DFT results

Hf3Ti2Ir3 intermetallic [P6_3/mcm]
functional: r2SCAN
states at Fermi level with spin-orbit coupling: 0.96 per eV per atom
cohesive energy with spin-orbit coupling: 6.73 eV/atom

magnesium titanium iridium boride Mg2TiIr5B2 [P4/mbm]
functional: r2SCAN
states at Fermi level with spin-orbit coupling: 0.19 per eV per atom
cohesive energy with spin-orbit coupling: 5.88 eV/atom

lanthanum tantalum oxide La6TaO12 [R-3]
functional: r2SCAN
states at Fermi level with spin-orbit coupling: 0.53 per eV per atom
cohesive energy with spin-orbit coupling: 6.93 eV/atom

Ra2Au intermetallic [Pnnm]
functional: r2SCAN
states at Fermi level with spin-orbit coupling: 0.78 per eV per atom

TiTaSi2As2 [P4mm]
functional: r2SCAN
states at Fermi level with spin-orbit coupling: 0.28 per eV per atom

CeIrIn5 intermetallic [P4/mmm]
functional: r2SCAN
states at Fermi level with spin-orbit coupling: 0.49 per eV per atom

Nb2TeSe3 [P-6m2]
functional: r2SCAN+rVV10
states at Fermi level with spin-orbit coupling: 0.53 per eV per atom

TaRh6Pt2 intermetallic [C2/m]
functional: r2SCAN
states at Fermi level with spin-orbit coupling: 1.03 per eV per atom
cohesive energy with spin-orbit coupling: 5.79 eV/atom